DFT results

- CsLiMnTe$_2$ (I$\bar{4}$m2, No. 119): r2SCAN (remark: not the ground state) formation energy -1.10 eV atom⁻¹
- Sc$_6$Ir$_3$CuAg$_2$ (Immm, No. 71): PBEsol formation energy -0.67 eV atom⁻¹
- InGaNAs (R3m, No. 160): PBEsol formation energy 0.03 eV atom⁻¹
- RaSnF₆ (R-3): r2SCAN formation energy -3.35 eV atom⁻¹
- Rh$_2$PtCu$_3$ (Amm2, No. 38): HSE06 formation energy 0.02 eV atom⁻¹
- TiMoCu$_2$Ge$_4$ (P4mm, No. 99): r2SCAN formation energy -0.18 eV atom⁻¹
- CsAuZnTe$_2$ (Cmme, No. 67): HSE06 formation energy -0.72 eV atom⁻¹
- Sr$_5$CaO$_6$ (C2/m, No. 12): mBEEF formation energy -3.01 eV atom⁻¹
- B2Al2N3As (Pmm2): LDA (remark: doubtful: it includes the strain energy of another functional's geometry) formation energy -0.72 eV atom⁻¹
- Ta$_2$O$_5$ (tantala) (C2/m, No. 12): rSCAN (remark: doubtful: it includes the strain energy of another functional's geometry) formation energy -2.94 eV atom⁻¹ [experimental value: Ta2O5 (β): formation enthalpy -489 kcal/mol, or -3.029 eV/atom (powder, 298.15 K, combustion bomb calorimetry)]
- In$_4$Ga$_3$P$_3$As$_4$ (R3m, No. 160): PET-OMat-S (machine-learned potential) formation energy -0.26 eV atom⁻¹
- TaNb$_3$W$_2$C$_3$ (P3m1, No. 156): rVV10 (remark: doubtful: it includes the strain energy of another functional's geometry) formation energy -0.35 eV atom⁻¹